Simulation summary

Task: estimate the LDA result for O6SnSr2Ti (Fm-3m, no. 225) (remark: doubtful: it includes the strain energy of another functional's geometry).
Answer: ΔH_mix relative to SrTiO3 (Pm-3m) and SrSnO3 (Pm-3m) -3.025 meV atom⁻¹